First-principles data

Crystal & Symmetry & Method & Result \\
\hline
Hf$_2$InC MAX phase & - & DFT (r2SCAN) & ⟨ε$_2$^inter⟩ (800–2500 nm) 20 \\
tetragonal K$_3$PtF$_7$ & P4/mbm & DFT (r2SCAN) & energy above hull (E$_{hull}$) 22 meV/atom; atomization energy per atom 3.77 eV/atom; density 4.18 g/cm3; ΔE$_f$ with SOC -2.473 eV/atom \\
orthorhombic BaAg$_2$CrSe$_4$ & I222 & r²SCAN+rVV10 & average Ag Bader charge 0.30 e; average Ba Bader charge 1.48 e; average Cr Bader charge 1.22 e; average Se Bader charge -0.82 e \\
triclinic Ba$_2$In$_2$Sb$_2$P & P$\bar{1}$ & r²SCAN+rVV10 & density of electronic states at ε$_F$ 0.22 per eV per atom \\
La2Ir3CuSb4 & P-4m2 & DFT (r2SCAN) & imaginary part of the interband dielectric function at 0.5 eV 46; imaginary part of the interband dielectric function at 0.75 eV 33; imaginary part of the interband dielectric function at 1 eV 24; imaginary part of the interband dielectric function at 1.25 eV 19; imaginary part of the interband dielectric function at 1.5 eV 13; imaginary part of the interband dielectric function at 2 eV 11 \\
Be4TeO7 & F-43m & r²SCAN with spin–orbit coupling & split-off energy Δ$_{so}$ 0.011 eV; valence-band spin splitting 0.00 meV; spin splitting of the conduction band 0.00 meV \\
monoclinic YPdP & P2$_1$/m & hybrid DFT (HSE06) & calculated bandgap energy 0.00 eV \\
orthorhombic Sr$_2$NiGe$_3$ & Fmmm & DFT (r2SCAN) & calculated bandgap energy 0.00 eV \\